First-principles data

Formula  System  Functional  Specific surface energy [J/m²]
Heusler Co2VSi (111)  top layer a half-occupied layer of Si, then Co  DFT-r2SCAN  2.73